Computed values

crystal & case & theory & remark & stable charge state q for EF anywhere in the GaN band gap [e] \\
\hline
Ga_Si defect near the interface of SiO2 with the polar faces of GaN & 3.8 Å from the N-face GaN (000-1) interface (interface 2) into the amorphous SiO2, bonded to 4 O & hybrid DFT (HSE06) & one site in one model; shallow levels aren't counted & -1 \\